Sr₄Cu₂Al₃ (space group C2/m, monoclinic) / DFT (LDA) / mean density of states in a window of roughly ±0.2 eV centred on EF 0.684 states/eV per atom